MS-PBEl gives TaTi3P2 [I4mm] a cell volume per atom of 15 Å^3/atom.

BEEF-vdW gives Mn23Si6 [Fm-3m] (at a pressure of 1.5 GPa) (remark: doubtful) a net magnetization of 0.8 μB/atom.

r2SCAN predicts that Ga2Al5P7 [R3m] has a cell volume per atom of 20 Å^3/atom.

PBEsol+DMFT gives BaSrRh2O6 [P3m1] (biaxial ε_∥ = +3.6%, (0001) plane) a calculated band gap of 0.0 eV.

r²SCAN+D3(BJ) gives NbMoS4 [R3m] a density ρ of 4.769 g/cc, a mean nearest-neighbour distance of 2.435 Å, a unit cell dimension a of 3.251 Å, a c of 36.18 Å and a ⟨d_NN⟩ (Mo site, 6-fold coordination) of 2.418 Å.

PBEsol gives NbRuIrCu [Pmmm] (-1.2% biaxial strain in the (001) plane) a cell volume per atom of 14 Å^3/atom.

GW (G0W0 from HSE06) predicts that SnCdSe2 [P3m1] has a calculated lowest direct band-gap energy E_dir of 1.381 eV.

r2SCAN gives ZrNi2In5 [I4/mmm] a heat of formation of -0.2 eV/atom.